r²SCAN gives the (010) surface of TiPd [P21/m] (6.8 Å film) a surface energy of 1.98 J/m². PET-OMAD-S (machine-learned potential) gives the (101) surface of KRh2P2 [I4/mmm] (11.1 Å film) a surface energy of 1.03 J/m².